Calculated properties

[HSE06 ΔSCF on r²SCAN+rVV10 geometries] hydroxylated m-HfO2(-111) with terminal and bridging OH coverages of 2.3 and 2.3 nm⁻², surface Hf atom (bonded to 6 O, and to Cl of the adsorbate; 1.5 Å below the adsorbate-free surface's top heavy atom; one of 2 alike) beside intact adsorbed Si2Cl6, coverage = 0.76/nm2 (remark: its lab check passed, but had no case like this; partly dissociated, with a bond stretched by over 18%; at best metastable, as a reacted form is lower; less sure for a transition metal in a compound): XPS chemical shift of Hf 4f7/2 from the substrate component = 0.25 eV
[DFT (LDA)] noncentrosymmetric orthorhombic Pca2₁ polymorph of Hf0.5Zr0.5O2, (001)-oriented film at 0% biaxial strain, single Hf16Zr16O64 special quasirandom structure, lowest unconstrained polarization-switching path found for 32 formula units (remark: not checked against measurements): ferroelectric switching barrier = 34.7 meV per formula unit
[DFT-PBEsol] Σ43 (335)[1-10] symmetric tilt grain boundary in fcc Au (remark: the same calculation in r2SCAN missed its lab check; a lower structure may exist): GBE (grain boundary energy) = 0.399 J m-2
[PBEsol on r²SCAN geometries] Nb (#229), substitutional Co on the Nb site at the maximum of the generalized stacking fault energy (GSFE) curve for 1/2[1-11] slip on the (110) plane (remark: not checked against measurements; this method finds another magnetic state): segregation energy at the site closest to the fault plane (negative = bound) = 0.053 eV, E_seg at the most stable site near the fault, negative for binding = 0.031 eV
[optB86b-vdW] 3-layer stack of H-MoTe2 in AbA CaC AcA stacking, site order: bottom to top, uppercase = anion (remark: not checked against measurements): VBM energy with the top-side vacuum level set to zero = -4.960 eV, EC − E_vac,top = -4.072 eV
[RPBE//rev-vdW-DF2] reaction N2* → 2 N* on Co/Si-terminated CoSi(100) precovered with 9.4 SiCl per nm², cell cross-section 1.17 nm^2 (remark: not checked against measurements): reaction energy E_rxn, non-interacting separate adsorbates = 2.69 eV
[r²SCAN+rVV10] m-ZrO2(-111) hydroxylated with 4.5 bridging OH nm⁻², reaction C4H9O2* + H2 → C4H10O2 + H* at a full inhibitor layer of butanal (bound by butanal + H* → C4H9O*; 3.0 per nm²), simulation cell cross-section 1.33 nm² (remark: the reference surface relaxed to a lower form): ΔZPE‡ relative to the separated reactants = 0.13 eV
[DFT-r2SCAN] V_O–Cl complex near the a-HfO2/a-InGa3Zn2O8 interface, depth in a-HfO2 = 0.2 Å, relative to interface 1 (remark: one site in one model; includes a wider rearrangement of the stack; a lower structure may be missing; not checked against measurements): passivation reaction energy at the midgap Fermi level of amorphous InGa3Zn2O8, chemical potential set by Cl2 molecules (negative if exothermic) = -0.09 eV, passivation reaction energy at the midgap Fermi level of amorphous InGa3Zn2O8, HCl consumed and 1/2 H2 formed (negative if exothermic) = 0.88 eV
[HSE06 on r²SCAN geometries] a-In–Ga–Zn–O with cation ratio In:Ga:Zn = 2:1:2, Zn atom (bonded to 4 O; 2.96 Å from the defect) at an O vacancy holding two H (charge +2; as one H on metal and a hydroxyl; the missing O was bonded to 2 In and 2 Zn; nearest metals In at 2.2 Å, In at 2.6 Å, Zn at 2.7 Å, Zn at 3.0 Å and In at 3.8 Å) (remark: such values missed their lab check; a learned potential made the glass; the structure isn't a minimum in HSE06): ⁶⁷Zn quadrupole coupling constant (C_Q) = 26.5 MHz
[RPBE] isolated Mo adatom on Ta(110) whose top layer contains Zn at a fraction of 1/4 (remark: the same calculation in r2SCAN+rVV10 missed its lab check on metal adatoms; the added element's arrangement is assumed): adatom binding energy relative to the free atom (negative = bound) = -4.545 eV
[r²SCAN+rVV10] SiCl4 on the unpassivated, Ti-terminated (111) surface of TiN, coverage 1.08 per nm², reacted: split into SiCl (on Ti) and 3 × Cl (on Ti), 3 Si-Cl bonds opened (remark: this method missed its lab check; the slab's magnetism is unchecked; the slab's magnetism is probably much exaggerated; other products may be lower): reactive adsorption energy relative to the gas-phase molecule (negative = exothermic) = -8.24 eV
[ωB97M-V//ωB97X-D3(BJ)] the gas-phase ion-pair formation e⁻ + Ru(CO)2(PF3) → Ru(CO)(PF3)⁻ + CO⁺ + e⁻ (remark: not checked against measurements): thermodynamic threshold energy at 0 K = 14.20 eV
[optB88-vdW//r²SCAN+rVV10] bare W(110) surface, reaction Hf(NMe2)4 → C8H23HfN4* + H* (by C-H scission; Hf(NMe2)4 = tetrakis(dimethylamido)hafnium) at a full inhibitor layer of chlorotrimethylsilane (bound by SiMe3Cl → SiC3H9* + Cl*; 2.0 per nm²), simulation cell cross-section 1.48 nm² (remark: not checked against measurements; the inhibitors move aside, over an unknown barrier): energy of the transition state with respect to the separated reactants = -0.13 eV, ETS − EIS, with the adsorbed state as initial state (IS) = 1.00 eV, inhibitor-induced shift in transition-state energy (inhibited minus uninhibited surface, each at its best site) = 2.79 eV
[DD-r²SCAN] β-Ga2O3, native oxygen interstitial (O_i), most stable geometry for each charge state (remark: not checked against measurements): V_rel (q = -2, EF = VBM) = 9.2 Å3, V_rel (q = -2, EF = CBM) = -5.2 Å3, change in formation energy per unit tensile biaxial strain in the (001) plane for charge state -2 with the Fermi level at the valence band maximum = -103 meV/%, linear coefficient of E_f(ε) for uniaxial stress in the [100] direction, ε > 0 in tension, charge state -2, εF at the VBM = 106 meV/%
[r²SCAN-D4/SMD//B3LYP-D4] the aqueous cleavage of the Si-Si bond of Si(OH)3-SiH3 (a cluster model of silicon) by water, 3 further explicit waters, in pure water, associative path (remark: this method missed its lab check): product-complex free energy at 25 °C, referenced to the free reactants = -98.7 kJ/mol
[rev-vdW-DF2] otherwise hydrogen-saturated 2×1 silicon (001) surface, band of the symmetric C-H stretch of CH3 bonded to Ge (one mode per cell) at the reacting site after the step SiH3CH3(g) → SiH3* + CH3* (at neighbouring atoms of two dimers in one row (bare Ge and bare Ge)), supercell cross-section 2.4 nm² (remark: the product may have lower forms): harm. freq. = 2945 cm⁻¹
[r²SCAN+rVV10//rev-vdW-DF2] *AlCl3F → *AlCl3 + *F on the Al/Ir-terminated IrAl(110) facet (remark: the same calculation in rev-vdW-DF2 missed its lab check; a lower path, on which other bonds change too, may exist; only an estimate, as no saddle converged): activation barrier relative to the adsorbed reactant = 0.98 eV
[DFT-r2SCAN] a-In–Ga–Zn–O with cation ratio In:Ga:Zn = 5:1:3, O atom (bonded to 2 In and 2 Zn; 3.36 Å from the defect) at an O vacancy (charge +2; the missing O was bonded to 2 In and 2 Zn; nearest metals Zn at 2.3 Å, In at 2.6 Å, Zn at 2.8 Å, In at 2.8 Å and Ga at 3.1 Å) (remark: not checked against measurements; a learned potential made the glass; includes a lasting rearrangement of the glass; without the cell's charged background, about 0.2 eV higher per unit of positive charge; with the core hole its sign may differ): initial-state O 1s core-level shift (CLS) from the mean O binding energy in the defect-free film = 0.53 eV, change in the atom's initial-state O 1s binding energy on introducing the defect = 0.20 eV
[PBEsol + Landauer transport] Zn-for-Ti substitution at the (011) twin boundary of C54-TiSi2, areal solute density 0.88 atoms/nm², lattice parameters ordered a < b < c (remark: the same calculation in r2SCAN missed its lab check on pure metals' clean boundaries; may not be converged): solute contribution to the specific grain boundary resistance = 0.403 fΩ m², specific resistance = 1.19 fΩ m², average reflection probability R = 42.0 %, Landauer conductance per unit area = 0.3544 ×10¹⁵ S/m²
[RPBE//rev-vdW-DF2] reaction Co(acac)3* → Co(acac)2* + acac* on Al/Co-terminated CoAl(110), acac: acetylacetonate (remark: DFT didn't follow the whole path; the reactant is unbound in this method, so this means little): activation barrier relative to the adsorbed reactant = 0.06 eV
[rev-vdW-DF2] the reaction HCO* → CH* + O* on Rh(211) (remark: this method missed its lab check): activation barrier relative to the adsorbed reactant = 0.69 eV
[RPBE//rev-vdW-DF2] MoO2(NH2)Cl* → MoO2(HCl)(NH)* on the Mo/N-terminated β-Mo2N(001) surface (remark: this method puts whole depositions too far uphill): reaction energy E_rxn, non-interacting separate adsorbates = 2.37 eV
[PBE0-D3(BJ)] gas-phase reaction MoBr4 → MoBr3 + Br (remark: not checked against measurements): reaction enthalpy at 298 K = 278.6 kJ/mol, ΔS_reaction (T = 298 K, P = 1 bar) = 142 J/(mol K)
[RPBE + transition-state theory with r²SCAN vibrations] HfAl (Cmcm), Hf vacancy (remark: the same calculation in r2SCAN missed its lab check on diffusion in compounds): log₁₀ of the defect's own diffusivity parallel to c (cm²/s, not multiplied by defect concentration) at 300 °C = -16.6
[CCSD(T)//ωB97X-D3(BJ)] gaseous GaH(NH2), name: amidohydridogallium (remark: not checked against measurements): vertical ionization energy = 7.96 eV, ionization energy (adiabatic) = 6.81 eV, vertical EA = 0.80 eV, EA_ad = 1.22 eV, VDE (anion) = 1.58 eV
[PBEsol on rescaled r²SCAN geometries] CuAl2 (I4/mcm), C-O pair (interstitial C and interstitial O), θ phase structure, 96-site supercell, 3.50 Å apart, sharing 1 host neighbour, C beside 5 Al, O beside 4 Al (remark: not checked against measurements): Eb (positive if bound) = 0.135 eV
[HSE06 on r²SCAN+rVV10 geometries] O-deficient, Sc-doped monoclinic ZrO2 (P21/c), 6.25% of cation sites holding Sc and 1.56% of O sites empty for charge neutrality, coherent with the (111) plane of the polar phase at +2% biaxial strain, in its own most stable orientation, one SQS supercell (Zr30Sc2O63) (remark: not checked against measurements): relative energy with respect to the ferroelectric Pca2_1 film = -9.2 meV per formula unit
[DFT-HSE06] Se-substitutional P in freestanding ML 1T-PtSe2 (remark: a hybrid suits the metal reservoir poorly; not checked against measurements): formation energy when neutral (from black P and solid Se) = 0.97 eV
[r²SCAN-D4//ωB97X-D3(BJ)] dissociative electron attachment to gas-phase W(CF3)Cl5 yielding Cl⁻ and W(CF3)Cl4 (remark: not checked against measurements): thermodynamic threshold energy at 0 K = -1.09 eV
[ωB97M-V/SMD//B3LYP-D4] the first transition state in the aqueous cleavage of the Ge-F bond of Ge(OH)3-F by HCl, 3 further explicit waters, etchant at 1 mol/L, its parts already together, associative path; at this point: Ge-Cl forms: Ge-F Wiberg bond order (bond to the leaving group) = 0.62, charge of the central Ge in Knizia's intrinsic atomic orbital scheme = 1.82 e, leaving F atom charge (IAO) = -0.58 e, Wiberg bond order (WBO) of the forming germanium–chlorine bond = 0.12
[rev-vdW-DF2//r²SCAN+rVV10] bare Ru(0001) surface, MoO2Cl2 adsorbed on a full inhibitor layer of butanal (bound by butanal → C4H7O* + ½ H2; 3.8 per nm²), less one molecule per cell,, simulation cell cross-section 1.57 nm² (remark: not checked against measurements): molecular adsorption energy (negative if bound) = -2.73 eV
[r²SCAN with semicore states] amorphous In-Zn-O with In:Zn = 1:5, In atom (bonded to 5 O at 2.06 to 2.54 Å), pristine, quenched model 2 (remark: such values missed their lab check, which had only other elements; a learned potential made the glass): nuclear quadrupole interaction constant C_Q(¹¹⁵In) = 116 MHz